Relaxed structures from a DFT study of Zn on Al's site at the Al core of the 30° Shockley partial in AlSb (F-43m)

They can include metastable forms and reference structures, such as a clean host or a free molecule. Learned potentials proposed many of the starting structures, and made any amorphous part.

The defect in the perfect supercell (Al287Sb288Zn), relaxed in r2SCAN:
576
Lattice="22.7057 -21.4071 0 22.7057 21.4071 0 0 0 17.4789" pbc="T T T"
Sb 22.706 -18.732 0
Al 25.227 -17.84 0
Sb 17.661 -15.164 0.001
Sb 25.228 -15.164 0
Al 20.184 -14.273 0.001
Al 27.75 -14.272 0
Sb 12.614 -11.596 0
Sb 20.183 -11.596 0
Sb 27.75 -11.597 0
Al 15.137 -10.705 0.001
Al 22.707 -10.704 0
Sb 15.138 -8.027 0
Sb 22.706 -8.028 0
Sb 30.274 -8.028 0.003
Al 10.091 -7.136 0
Al 17.661 -7.136 0
Al 25.23 -7.138 0
Sb 10.092 -4.459 0
Sb 17.661 -4.459 -0.001
Sb 25.232 -4.461 0
Al 5.043 -3.568 0
Al 12.614 -3.567 0
Al 20.185 -3.568 0
Al 27.757 -3.573 -0.002
Sb 5.045 -0.892 0
Sb 12.614 -0.89 -0.001
Sb 20.184 -0.891 -0.001
Sb 27.755 -0.895 0
Sb 35.322 -0.896 0.003
Sb 42.889 -0.895 0
Al 7.567 0.001 0
Al 15.137 0.003 -0.001
Al 22.708 0 -0.001
Al 30.28 -0.006 -0.001
Sb 7.569 2.677 0
Sb 15.136 2.68 -0.001
Sb 22.706 2.676 -0.001
Sb 30.276 2.672 0
Sb 37.844 2.675 0.001
Al 10.091 3.572 0
Al 17.659 3.573 -0.002
Al 25.23 3.568 0
Al 32.798 3.564 0.001
Al 40.367 3.565 0
Sb 10.092 6.248 -0.001
Sb 25.228 6.244 -0.001
Sb 32.797 6.242 0
Al 20.18 7.141 -0.001
Al 27.751 7.135 0
Al 35.32 7.133 0.001
Sb 27.751 9.812 0
Al 15.138 10.739 0.007
Al 22.7 10.706 0
Al 30.273 10.703 0
Sb 30.274 13.38 0
Al 17.63 14.257 0.008
Al 25.225 14.272 -0.001
Sb 25.227 16.948 -0.001
Al 20.171 17.834 -0.001
Al 22.703 21.405 0
Al 21.444 -17.841 2.185
Sb 21.444 -15.164 2.185
Sb 29.013 -15.162 2.184
Al 16.399 -14.273 2.186
Al 23.967 -14.272 2.185
Sb 16.399 -11.596 2.185
Sb 23.967 -11.596 2.186
Sb 31.539 -11.592 2.182
Al 11.352 -10.705 2.185
Al 18.922 -10.705 2.186
Al 26.49 -10.704 2.185
Sb 11.353 -8.027 2.184
Sb 18.922 -8.027 2.185
Sb 26.488 -8.029 2.186
Sb 34.066 -8.021 2.175
Al 36.605 -7.155 2.164
Al 13.876 -7.136 2.185
Al 21.445 -7.136 2.185
Al 29.013 -7.14 2.183
Sb 6.307 -4.459 2.184
Sb 13.876 -4.459 2.184
Sb 21.446 -4.46 2.184
Sb 29.018 -4.463 2.184
Sb 36.58 -4.469 2.176
Al 8.829 -3.567 2.185
Al 16.399 -3.567 2.184
Al 23.971 -3.569 2.184
Al 31.546 -3.578 2.176
Al 39.1 -3.579 2.176
Sb 1.262 -0.892 2.185
Sb 8.83 -0.891 2.184
Sb 16.399 -0.89 2.184
Sb 23.969 -0.893 2.184
Sb 31.54 -0.898 2.184
Sb 39.104 -0.898 2.183
Al 3.783 0 2.185
Al 11.352 0.002 2.185
Al 18.922 0.001 2.184
Al 26.493 -0.002 2.184
Al 34.062 -0.004 2.184
Al 41.625 -0.004 2.183
Sb 3.784 2.676 2.185
Sb 11.353 2.678 2.184
Sb 18.921 2.678 2.183
Sb 26.491 2.674 2.184
Sb 34.059 2.675 2.186
Sb 41.627 2.674 2.185
Al 6.307 3.569 2.185
Al 13.875 3.573 2.184
Al 21.445 3.57 2.184
Al 29.014 3.565 2.185
Al 36.582 3.564 2.186
Sb 13.874 6.249 2.182
Sb 21.443 6.245 2.183
Sb 29.013 6.242 2.185
Sb 36.582 6.243 2.186
Al 8.83 7.14 2.183
Al 16.398 7.139 2.186
Al 23.966 7.137 2.184
Al 31.535 7.134 2.185
Sb 16.398 9.811 2.183
Sb 23.966 9.813 2.184
Sb 31.536 9.811 2.185
Al 11.357 10.711 2.177
Al 18.918 10.707 2.186
Al 26.488 10.704 2.185
Sb 18.927 13.383 2.184
Sb 26.49 13.38 2.184
Al 21.445 14.271 2.187
Al 29.011 14.272 2.185
Sb 21.443 16.948 2.183
Al 23.964 17.839 2.185
Sb 22.706 -18.732 4.37
Al 25.228 -17.839 4.37
Sb 17.66 -15.165 4.37
Sb 25.229 -15.163 4.37
Al 20.183 -14.273 4.37
Al 27.752 -14.271 4.369
Sb 12.614 -11.596 4.37
Sb 20.183 -11.596 4.37
Sb 27.753 -11.595 4.369
Al 15.137 -10.705 4.37
Al 22.706 -10.704 4.37
Al 30.277 -10.703 4.367
Sb 15.137 -8.027 4.37
Sb 22.705 -8.028 4.37
Sb 30.278 -8.027 4.368
Al 10.091 -7.136 4.37
Al 17.66 -7.136 4.37
Al 25.228 -7.138 4.371
Al 32.805 -7.142 4.361
Sb 10.092 -4.459 4.369
Sb 17.661 -4.459 4.369
Sb 25.231 -4.461 4.369
Sb 32.801 -4.463 4.368
Sb 40.364 -4.461 4.367
Al 5.045 -3.567 4.37
Al 12.614 -3.567 4.369
Al 20.184 -3.568 4.369
Al 27.756 -3.571 4.368
Al 35.328 -3.577 4.361
Sb 5.046 -0.891 4.37
Sb 12.614 -0.89 4.369
Sb 20.184 -0.891 4.368
Sb 27.754 -0.894 4.369
Sb 35.322 -0.897 4.369
Sb 42.888 -0.894 4.369
Al -0.002 -0.002 4.37
Al 7.568 0.002 4.37
Al 15.137 0.002 4.369
Al 22.708 0 4.369
Al 30.278 -0.005 4.369
Al 37.844 -0.006 4.368
Sb 7.569 2.677 4.369
Sb 15.137 2.679 4.368
Sb 22.706 2.676 4.368
Sb 30.276 2.673 4.37
Sb 37.844 2.673 4.37
Al 10.091 3.571 4.369
Al 17.66 3.568 4.369
Al 25.229 3.567 4.369
Al 32.798 3.565 4.371
Al 40.366 3.565 4.37
Sb 10.092 6.247 4.368
Sb 17.661 6.243 4.37
Sb 25.229 6.243 4.369
Sb 32.797 6.243 4.37
Al 12.615 7.141 4.368
Al 20.183 7.137 4.37
Al 27.751 7.135 4.37
Al 35.32 7.134 4.371
Sb 12.615 9.817 4.366
Sb 20.183 9.813 4.369
Sb 27.751 9.811 4.369
Al 15.14 10.706 4.368
Al 22.705 10.705 4.37
Al 30.273 10.703 4.37
Sb 15.136 13.381 4.372
Sb 22.709 13.38 4.371
Sb 30.275 13.38 4.369
Al 17.659 14.267 4.368
Al 25.23 14.272 4.371
Sb 25.229 16.948 4.369
Al 20.18 17.835 4.368
Al 21.444 -17.841 6.555
Sb 21.445 -15.164 6.555
Sb 29.014 -15.162 6.554
Al 16.398 -14.274 6.555
Al 23.968 -14.272 6.555
Sb 16.398 -11.596 6.555
Sb 23.968 -11.596 6.555
Sb 31.538 -11.593 6.554
Al 11.352 -10.704 6.555
Al 18.921 -10.705 6.555
Al 26.492 -10.704 6.555
Sb 11.353 -8.027 6.554
Sb 18.92 -8.028 6.554
Sb 26.492 -8.028 6.554
Sb 34.059 -8.025 6.554
Al 13.875 -7.136 6.555
Al 21.443 -7.136 6.555
Al 29.017 -7.139 6.554
Al 36.586 -7.14 6.555
Sb 6.308 -4.459 6.554
Sb 13.876 -4.459 6.554
Sb 21.445 -4.46 6.554
Sb 29.016 -4.462 6.554
Sb 36.581 -4.461 6.554
Al 8.829 -3.567 6.554
Al 16.399 -3.567 6.554
Al 23.97 -3.569 6.554
Al 31.542 -3.574 6.554
Al 39.104 -3.575 6.554
Sb 1.261 -0.892 6.554
Sb 8.83 -0.891 6.554
Sb 16.399 -0.89 6.554
Sb 23.969 -0.893 6.554
Sb 31.538 -0.896 6.554
Sb 39.104 -0.896 6.555
Al 3.783 0 6.554
Al 11.352 0.002 6.554
Al 18.922 0 6.554
Al 26.492 -0.002 6.554
Al 34.062 -0.007 6.555
Al 41.626 -0.004 6.555
Sb 3.785 2.676 6.554
Sb 11.353 2.679 6.554
Sb 18.922 2.676 6.554
Sb 26.491 2.675 6.554
Sb 34.06 2.673 6.555
Sb 41.627 2.674 6.555
Al 6.307 3.57 6.554
Al 13.875 3.572 6.554
Al 21.445 3.568 6.554
Al 29.014 3.565 6.555
Al 36.582 3.564 6.555
Sb 13.875 6.247 6.554
Sb 21.445 6.244 6.554
Sb 29.013 6.242 6.555
Sb 36.582 6.242 6.555
Al 8.831 7.139 6.554
Al 16.399 7.137 6.554
Al 23.967 7.136 6.555
Al 31.535 7.135 6.555
Sb 16.399 9.812 6.554
Sb 23.968 9.812 6.554
Sb 31.535 9.812 6.555
Al 11.357 10.706 6.554
Al 18.921 10.705 6.554
Al 26.49 10.704 6.555
Sb 18.923 13.381 6.554
Sb 26.493 13.38 6.554
Al 21.444 14.271 6.555
Al 29.014 14.272 6.555
Sb 21.443 16.947 6.554
Al 23.965 17.839 6.555
Sb 22.706 -18.732 8.74
Al 25.228 -17.839 8.74
Sb 17.66 -15.165 8.74
Sb 25.229 -15.163 8.739
Al 20.183 -14.273 8.74
Al 27.752 -14.27 8.74
Sb 12.614 -11.596 8.74
Sb 20.182 -11.596 8.739
Sb 27.753 -11.595 8.74
Al 15.137 -10.705 8.74
Al 22.706 -10.704 8.739
Al 30.277 -10.703 8.741
Sb 15.137 -8.027 8.739
Sb 22.705 -8.028 8.738
Sb 30.277 -8.027 8.74
Al 10.091 -7.136 8.74
Al 17.66 -7.136 8.74
Al 25.229 -7.137 8.738
Al 32.804 -7.141 8.747
Sb 10.092 -4.459 8.739
Sb 17.66 -4.459 8.739
Sb 25.231 -4.461 8.739
Sb 32.8 -4.463 8.741
Sb 40.364 -4.462 8.742
Al 5.044 -3.567 8.739
Al 12.614 -3.567 8.739
Al 20.184 -3.568 8.74
Al 27.756 -3.571 8.74
Al 35.327 -3.577 8.747
Sb 5.046 -0.891 8.739
Sb 12.614 -0.89 8.739
Sb 20.184 -0.892 8.739
Sb 27.753 -0.894 8.739
Sb 35.321 -0.897 8.741
Sb 42.888 -0.894 8.74
Al -0.002 -0.001 8.74
Al 7.568 0.002 8.739
Al 15.137 0.002 8.739
Al 22.708 0 8.74
Al 30.278 -0.005 8.741
Al 37.843 -0.006 8.742
Sb 7.569 2.678 8.739
Sb 15.137 2.679 8.739
Sb 22.706 2.676 8.739
Sb 30.275 2.673 8.74
Sb 37.843 2.673 8.74
Al 10.091 3.571 8.739
Al 17.66 3.569 8.739
Al 25.23 3.567 8.74
Al 32.798 3.565 8.739
Al 40.366 3.565 8.74
Sb 10.092 6.247 8.74
Sb 17.661 6.244 8.739
Sb 25.229 6.243 8.74
Sb 32.797 6.243 8.739
Al 12.615 7.142 8.74
Al 20.183 7.137 8.739
Al 27.751 7.135 8.74
Al 35.32 7.134 8.74
Sb 12.615 9.817 8.741
Sb 20.183 9.813 8.739
Sb 27.751 9.812 8.74
Al 15.14 10.706 8.74
Al 22.705 10.705 8.739
Al 30.273 10.703 8.74
Sb 15.136 13.381 8.737
Sb 22.709 13.38 8.738
Sb 30.275 13.38 8.74
Al 17.659 14.267 8.741
Al 25.23 14.272 8.739
Sb 25.228 16.948 8.74
Al 20.179 17.836 8.741
Al 21.444 -17.841 10.925
Sb 21.444 -15.164 10.924
Sb 29.014 -15.162 10.924
Al 16.399 -14.273 10.924
Al 23.967 -14.272 10.924
Sb 16.399 -11.596 10.924
Sb 23.966 -11.596 10.924
Sb 31.538 -11.592 10.926
Al 11.352 -10.705 10.925
Al 18.922 -10.704 10.924
Al 26.49 -10.704 10.925
Sb 11.353 -8.027 10.925
Sb 18.921 -8.028 10.924
Sb 26.488 -8.029 10.922
Sb 34.065 -8.021 10.932
Al 36.603 -7.154 10.944
Al 13.875 -7.136 10.925
Al 21.445 -7.137 10.924
Al 29.012 -7.14 10.925
Sb 6.307 -4.459 10.924
Sb 13.876 -4.458 10.924
Sb 21.446 -4.46 10.924
Sb 29.017 -4.462 10.924
Sb 36.579 -4.469 10.932
Al 8.829 -3.567 10.924
Al 16.399 -3.567 10.924
Al 23.97 -3.57 10.925
Al 31.544 -3.577 10.932
Al 39.1 -3.578 10.932
Sb 1.261 -0.892 10.924
Sb 8.83 -0.891 10.924
Sb 16.399 -0.89 10.924
Sb 23.969 -0.893 10.924
Sb 31.539 -0.897 10.925
Sb 39.104 -0.897 10.926
Al 3.783 0 10.924
Al 11.352 0.002 10.924
Al 18.922 0.001 10.924
Al 26.493 -0.002 10.925
Al 34.061 -0.004 10.926
Al 41.625 -0.004 10.926
Sb 3.785 2.676 10.924
Sb 11.352 2.679 10.924
Sb 18.922 2.678 10.925
Sb 26.491 2.674 10.924
Sb 34.059 2.675 10.924
Sb 41.627 2.674 10.925
Al 6.307 3.57 10.924
Al 13.874 3.573 10.924
Al 21.445 3.57 10.924
Al 29.015 3.565 10.925
Al 36.582 3.565 10.925
Sb 13.874 6.249 10.926
Sb 21.444 6.245 10.925
Sb 29.013 6.242 10.925
Sb 36.582 6.243 10.924
Al 8.83 7.14 10.925
Al 16.398 7.139 10.923
Al 23.966 7.137 10.925
Al 31.535 7.134 10.925
Sb 16.397 9.812 10.926
Sb 23.966 9.813 10.925
Sb 31.536 9.811 10.925
Al 11.357 10.711 10.931
Al 18.917 10.707 10.923
Al 26.488 10.704 10.925
Sb 18.926 13.383 10.924
Sb 26.49 13.38 10.925
Al 21.444 14.271 10.922
Al 29.012 14.272 10.925
Sb 21.443 16.948 10.926
Al 23.964 17.839 10.925
Sb 22.706 -18.732 13.109
Al 25.227 -17.84 13.109
Sb 17.661 -15.164 13.109
Sb 25.228 -15.164 13.109
Al 20.183 -14.272 13.109
Al 27.75 -14.271 13.109
Sb 12.614 -11.596 13.11
Sb 20.183 -11.596 13.109
Sb 27.75 -11.596 13.108
Al 15.137 -10.705 13.11
Al 22.706 -10.704 13.109
Al 30.273 -10.702 13.112
Sb 15.137 -8.027 13.109
Sb 22.706 -8.028 13.109
Sb 30.273 -8.027 13.105
Al 32.806 -7.156 13.139
Al 10.091 -7.136 13.11
Al 17.66 -7.136 13.109
Al 25.23 -7.138 13.109
Sb 10.091 -4.459 13.109
Sb 17.661 -4.459 13.109
Sb 25.232 -4.461 13.109
Sb 32.809 -4.47 13.111
Sb 40.36 -4.467 13.117
Al 5.043 -3.567 13.109
Al 12.614 -3.567 13.109
Al 20.185 -3.568 13.109
Al 27.757 -3.573 13.111
Al 35.339 -3.581 13.138
Sb 5.045 -0.891 13.109
Sb 12.614 -0.89 13.109
Sb 20.184 -0.892 13.109
Sb 27.755 -0.895 13.109
Sb 35.32 -0.896 13.107
Sb 42.888 -0.894 13.11
Al 7.567 0.001 13.109
Al 15.137 0.003 13.109
Al 22.708 0 13.109
Al 30.279 -0.006 13.111
Al 37.842 -0.006 13.112
Sb 7.569 2.677 13.109
Sb 15.136 2.68 13.109
Sb 22.706 2.676 13.109
Sb 30.276 2.673 13.109
Sb 37.844 2.675 13.109
Al 10.091 3.572 13.109
Al 17.659 3.573 13.109
Al 25.23 3.568 13.109
Al 32.798 3.564 13.11
Al 40.366 3.565 13.11
Sb 10.092 6.248 13.11
Sb 17.658 6.249 13.11
Sb 25.228 6.244 13.109
Sb 32.797 6.242 13.11
Al 20.18 7.141 13.109
Al 27.751 7.135 13.11
Al 35.32 7.133 13.11
Al 12.613 7.151 13.11
Sb 12.617 9.825 13.117
Sb 20.179 9.816 13.11
Sb 27.751 9.812 13.109
Al 15.138 10.74 13.102
Al 22.701 10.706 13.109
Al 30.273 10.703 13.11
Sb 15.118 13.398 13.138
Sb 22.703 13.382 13.111
Sb 30.274 13.38 13.109
Al 17.629 14.256 13.101
Al 25.225 14.272 13.11
Sb 25.227 16.948 13.109
Al 20.171 17.834 13.111
Al 22.703 21.405 13.109
Al 21.445 -17.839 15.294
Sb 21.445 -15.162 15.294
Sb 29.01 -15.166 15.294
Al 16.399 -14.274 15.294
Al 23.968 -14.271 15.294
Sb 16.399 -11.596 15.294
Sb 23.967 -11.595 15.294
Sb 31.534 -11.599 15.294
Al 11.352 -10.705 15.294
Al 18.922 -10.705 15.294
Al 26.491 -10.704 15.294
Al 34.046 -10.67 15.294
Sb 11.353 -8.027 15.294
Sb 18.922 -8.028 15.294
Sb 26.491 -8.028 15.294
Sb 34.096 -8.013 15.294
Al 13.876 -7.136 15.294
Al 21.445 -7.137 15.294
Al 29.017 -7.142 15.294
Zn 36.58 -7.143 15.294
Sb 6.307 -4.459 15.294
Sb 13.876 -4.459 15.294
Sb 21.446 -4.46 15.293
Sb 29.019 -4.464 15.294
Sb 36.586 -4.498 15.295
Al 8.829 -3.567 15.294
Al 16.399 -3.567 15.294
Al 23.971 -3.57 15.294
Al 31.548 -3.58 15.294
Al 39.073 -3.573 15.295
Sb 1.26 -0.893 15.294
Sb 8.83 -0.89 15.294
Sb 16.399 -0.89 15.293
Sb 23.969 -0.893 15.293
Sb 31.54 -0.898 15.294
Sb 39.11 -0.891 15.294
Al 3.782 -0.001 15.294
Al 11.352 0.003 15.294
Al 18.922 0.001 15.293
Al 26.494 -0.003 15.294
Al 34.064 -0.008 15.294
Al 41.627 0 15.294
Sb 3.783 2.674 15.294
Sb 11.353 2.68 15.293
Sb 18.922 2.678 15.293
Sb 26.491 2.674 15.294
Sb 34.06 2.673 15.294
Sb 41.63 2.678 15.294
Al 6.304 3.567 15.294
Al 13.874 3.575 15.293
Al 21.445 3.571 15.293
Al 29.015 3.565 15.294
Al 36.582 3.563 15.294
Sb 21.443 6.246 15.293
Sb 29.013 6.242 15.294
Sb 36.582 6.242 15.294
Sb 13.874 6.252 15.293
Al 8.825 7.137 15.294
Al 23.965 7.138 15.294
Al 31.535 7.134 15.295
Al 16.395 7.152 15.293
Sb 16.388 9.826 15.294
Sb 23.965 9.813 15.294
Sb 31.536 9.811 15.294
Al 18.91 10.714 15.293
Al 26.487 10.704 15.294
Sb 18.909 13.388 15.294
Sb 26.49 13.38 15.294
Al 21.43 14.27 15.293
Al 29.011 14.272 15.294
Sb 21.441 16.947 15.294
Al 23.961 17.837 15.294
Al 32.807 -7.156 17.449
Sb 15.12 13.398 17.447
Al 30.273 -10.703 17.476
Sb 32.81 -4.471 17.477
Sb 40.36 -4.466 17.471
Al 35.34 -3.58 17.451
Al 37.843 -0.005 17.477
Sb 17.658 6.249 17.476
Al 12.613 7.151 17.477
Sb 12.617 9.825 17.47
Sb 20.178 9.816 17.476
Sb 22.703 13.382 17.477
